Q: What does r2SCAN+rVV10 shifted to the HSE06 gap give for NaYSn2Cl8 in P2/m?
A: The refractive index at 589 nm in a direction 36° from the a axis is 1.99, the index of refraction along b at a wavelength of 589 nm is 2.00 and the refractive index n for 589 nm light polarised at 37° to the c axis is 2.01.